Calculations on ordered AlP0.75As0.25 (space group P-4m2) (-1.6% axial strain in the [100] direction) with r2SCAN (remark: without LO-TO splitting) yield a highest optical phonon frequency at Γ of 476 cm⁻¹.
Calculations on ordered Lu2P0.5As0.5Bi (space group P2/m) with BEEF-vdW yield a ΔE_f of -1.01 eV atom⁻¹.
Calculations on Al5P3BiSb (space group R3m) with BLYP yield a V/N of 25.9 Å^3/atom.
With HSE06, we obtain for YScIn2N4 (space group P-42m) (remark: doubtful: it includes the strain energy of another functional's geometry) a mixing enthalpy with respect to P-43m YSc3N4 and P-43m YIn3N4 of -2.444 meV/atom.
With sX-LDA, we obtain for AgZnAlS3 (space group Cm) a theoretical minimum vertical band gap of 2.206 eV.
Calculations on EuPd2Pt2Ag (space group Imm2) with r2SCAN yield a V/N of 18.1 Å^3/atom.
Calculations on NbMo4Pt2Rh (space group P-4m2) with r2SCAN+SOC yield a V/N of 15.7 Å^3/atom.
Calculations on Na2SrSnCl6 (space group R3) with B3LYP+SOC yield a bulk elastic modulus of 21 GPa.
With optPBE-vdW, we obtain for Re2GaC (space group R3m) a ΔE_f of 0.35 eV atom⁻¹.
Calculations on SnPbGe2Si2 (space group P-1) with r2SCAN yield a V/N of 26.2 Å^3/atom.
With r2SCAN, we obtain for V6PtSi (space group Pm-3) a cell length a of 4.739 Å, a D_calc of 8.250 g/cm3 and an average nearest-neighbour interatomic distance of 2.418 Å.
With PET-MAD-S 1.6 (machine-learned potential), we obtain for HfNbW2C4 (space group Cmmm) a ΔE_f of -0.34 eV atom⁻¹.